Cd<sub>2</sub>Zn<sub>4</sub>S<sub>5</sub>Te in P3, (0001) biaxial strain, ε<sub>∥</sub> = -4.5%, ε<sub>⊥</sub> = 0 | DFT-HSE06 | calculated E<sub>gap</sub> 2.83 eV
TlCaSbCl<sub>6</sub> in P312 | DFT-HSE06 | average volume per atom 33.7 Å3/atom
Ni<sub>2</sub>AuZn in P4/mmm | PET-OMat-S (machine-learned potential) | formation energy -0.11 eV per atom
triiron boride in I-42m | SOGGA | calculated E<sub>gap</sub> 0.00 eV
Ca<sub>3</sub>NbN<sub>3</sub> in Cmcm | DFT-HSE06 | calculated E<sub>g</sub>^dir 1.280 eV | directional harmonic mean hole mass ⟨1/m<sub>h</sub>*⟩⁻¹ 0.496 m_0
Pd<sub>2</sub>Sn<sub>3</sub> in P6<sub>3</sub>/mmc, biaxially strained by -4.5% in the (10-10) plane | DFT-HSE06 | average volume per atom 20.7 Å3/atom
Sc<sub>2</sub>Ni<sub>3</sub> in Cmce | DFT-PBEsol | D(E) averaged from about 0.2 eV below to about 0.2 eV above E<sub>F</sub> 0.729 states/eV per atom | G<sub>VRH</sub> 38.57 GPa | Hill Young's modulus E<sub>H</sub> 105.4 GPa | ν<sub>H</sub> 0.367 | longitudinal sound velocity v<sub>l</sub> (polycrystalline) 5.513 km s⁻¹ | polycrystalline transverse sound velocity 2.529 km s⁻¹
Hf<sub>3</sub>ZrSi<sub>2</sub>Te<sub>2</sub> in P3m1 | DFT-r2SCAN | D(E) averaged from about 0.2 eV below to about 0.2 eV above E<sub>F</sub> 0.249 states/eV per atom | G<sub>VRH</sub> 61.15 GPa | Hill Young's modulus E<sub>H</sub> 154.1 GPa | c<sub>11</sub> 159.9 GPa | c<sub>12</sub> 74.71 GPa | c<sub>13</sub> 78.74 GPa
Ge<sub>2</sub>Si<sub>7</sub>C in R3m | PET-OMat-S (machine-learned potential) (remark: without LO-TO splitting) | highest Γ-point phonon frequency 727 cm-1
Ba2CuO3 in Immm | DFT (LDA) | D(E) averaged from about 0.2 eV below to about 0.2 eV above E<sub>F</sub> 0.111 states/eV per atom
Ru<sub>4</sub>FeAl<sub>3</sub> in P4/mmm | MACE-MPA-0 (machine-learned potential) | average volume per atom 13.5 Å3/atom
Mg<sub>2</sub>ScWO<sub>6</sub> in R3, R3 configuration, 25% heteroatomic pairs | PET-OMat-S (machine-learned potential) | average volume per atom 11.4 Å3/atom
Ir4CoAl5 in P4/mmm | DFT-PBEsol | D(E) averaged from about 0.2 eV below to about 0.2 eV above E<sub>F</sub> 0.242 states/eV per atom | spin polarization near the Fermi level 2.67 % | maximum site-projected spin moment 0.310 Bohr magnetons
potassium tetrachloroaurate in C2/c | DFT (LDA) | directional harmonic mean hole mass ⟨1/m<sub>h</sub>*⟩⁻¹ 2.276 m_0
C<sub>4</sub>H<sub>10</sub>N<sub>2</sub>O<sub>4</sub> in P2<sub>1</sub>2<sub>1</sub>2<sub>1</sub> | r²SCAN+D3(BJ) | lowest ω<sub>opt</sub>(Γ) (< 0 if imaginary) 51.97 cm-1
Ni<sub>2</sub>Ag<sub>2</sub>Cu<sub>3</sub>Al<sub>3</sub> in Cm | MS0 | D(E) averaged from about 0.2 eV below to about 0.2 eV above E<sub>F</sub> 0.378 states/eV per atom